formula  system  theory  remark  result
low-cristobalite SiO<sub>2</sub>(101) carrying 4.9 surface-bound NH<sub>2</sub> species per nm²  RuO4 adsorbed, 1.63 nm² surface unit cell  r²SCAN+rVV10  the slab has a lower form; the surface is metastable, as it has a lower form  closest approach of the molecule's Ru to any surface N atom 2.71 angstrom; Bader net charge of the adsorbate -0.12 e
amorphous InGaZnO4  O atom (neighbours Ga at 1.81 Å (which has 4 O), Zn at 1.96 Å (4 O), In at 2.00 Å (4 O); 2.56 Å from the defect) at an O vacancy (charge +2; the missing O was bonded to 2 In and 1 Zn; nearest metals In at 2.0 Å, In at 2.1 Å, Zn at 2.8 Å, Zn at 3.5 Å and Ga at 3.6 Å), 1 eV broadening, energy scale calibrated to ZnO's measured peak  LAK with a full core hole on r²SCAN geometries  such values missed their lab check; a learned potential made the glass; includes a lasting rearrangement of the glass  photon energy at which the O K-edge absorption cross section first reaches 0.25 Mb 530.84 eV; centroid energy of the O K-edge absorption spectrum between 528 and 548 eV 538.59 eV; energy position of peak 1 of 3 in the O K-edge X-ray absorption near-edge structure 536.4 eV; hν at the 2nd of 3 O K-edge absorption maxima 539.1 eV; O K-edge photoabsorption peak location (no. 3 of 3) 544.7 eV